BaPd2Ga (R-3m) by PBEsol → elastic constant C13 33.84 GPa, elastic constant C33 82.51 GPa, elastic constant C44 13.95 GPa, Poisson's ratio (Hill average) 0.333, longitudinal speed of sound in a polycrystal 3.422 km/s, transverse speed of sound in a polycrystal 1.712 km/s
MgFeNi2C (P4/mmm) by PBEsol → elastic constant C13 92.40 GPa, elastic constant C33 445.2 GPa, elastic constant C44 99.31 GPa, largest spin moment on one atom 0.338 μB, Poisson's ratio (Hill average) 0.278, longitudinal speed of sound in a polycrystal 7.127 km/s
Sb2S2Te (R3m) by PBEsol+D3(BJ)-ATM → elastic constant C13 34.81 GPa, elastic constant C33 65.93 GPa, elastic constant C44 39.80 GPa, Poisson's ratio (Hill average) 0.248
RuCo2Ni2Al5 (P4mm) by PBEsol → elastic constant C13 131.5 GPa, elastic constant C33 308.0 GPa, elastic constant C44 130.0 GPa, largest spin moment on one atom 0.306 μB, Poisson's ratio (Hill average) 0.266, longitudinal speed of sound in a polycrystal 7.017 km/s
PdNi7 (P4/mmm) by PBEsol → elastic constant C13 185.8 GPa, elastic constant C33 291.2 GPa, elastic constant C44 139.8 GPa, largest spin moment on one atom 0.692 μB, Poisson's ratio (Hill average) 0.307
MoCo3Ni4 (I4/mmm) by PBEsol → elastic constant C13 192.7 GPa, elastic constant C33 338.6 GPa, elastic constant C44 154.7 GPa, largest spin moment on one atom 1.720 μB, Poisson's ratio (Hill average) 0.299, longitudinal speed of sound in a polycrystal 6.429 km/s
TiTaIr2 (P4/mmm) by PBEsol → elastic constant C13 219.9 GPa, elastic constant C33 407.0 GPa, elastic constant C44 118.1 GPa, Poisson's ratio (Hill average) 0.327, longitudinal speed of sound in a polycrystal 4.996 km/s, transverse speed of sound in a polycrystal 2.534 km/s
BaVNiP2 (I-4m2) by PBEsol → elastic constant C13 54.15 GPa, elastic constant C33 108.4 GPa, elastic constant C44 45.70 GPa, largest spin moment on one atom 0.865 μB, Poisson's ratio (Hill average) 0.257, longitudinal speed of sound in a polycrystal 5.139 km/s
Ba2MgS2I2 (I4/mmm) by PBEsol → elastic constant C13 17.82 GPa, elastic constant C33 54.00 GPa, elastic constant C44 13.18 GPa, Poisson's ratio (Hill average) 0.269, longitudinal speed of sound in a polycrystal 3.599 km/s, transverse speed of sound in a polycrystal 2.025 km/s
Co2NiCu2 (R-3m) by PBEsol → elastic constant C13 109.2 GPa, elastic constant C33 369.1 GPa, elastic constant C44 73.53 GPa, largest spin moment on one atom 1.642 μB, Poisson's ratio (Hill average) 0.312, longitudinal speed of sound in a polycrystal 5.826 km/s
KGaPH (P3m1) by PBEsol → elastic constant C13 19.48 GPa, elastic constant C33 41.45 GPa, elastic constant C44 24.35 GPa, Poisson's ratio (Hill average) 0.223
SnSi6C7 (R3) by PBEsol → elastic constant C13 63.42 GPa, elastic constant C33 498.6 GPa, elastic constant C44 146.9 GPa, Poisson's ratio (Hill average) 0.184, Vickers hardness (empirical estimate) 25.08 GPa
La2PdO2 (I4/mmm) by PBEsol → elastic constant C13 35.07 GPa, elastic constant C33 103.4 GPa, elastic constant C44 8.35 GPa, Poisson's ratio (Hill average) 0.341
Hf2NbAg (P4/mmm) by PBEsol → elastic constant C13 110.6 GPa, elastic constant C33 137.5 GPa, elastic constant C44 71.92 GPa, Poisson's ratio (Hill average) 0.391
Mn6Ge2P (P-62m) by PBEsol (remark: doubtful: it relaxed to a cell whose proportions differ from the given one's by over 8%) → elastic constant C13 164.5 GPa, elastic constant C33 212.5 GPa, elastic constant C44 119.8 GPa, largest spin moment on one atom 2.628 μB, Poisson's ratio (Hill average) 0.313, longitudinal speed of sound in a polycrystal 6.231 km/s
YInSnBr6 (P312) by PBEsol → elastic constant C13 11.21 GPa, elastic constant C33 14.04 GPa, elastic constant C44 6.12 GPa, Poisson's ratio (Hill average) 0.366, longitudinal speed of sound in a polycrystal 2.276 km/s, transverse speed of sound in a polycrystal 1.045 km/s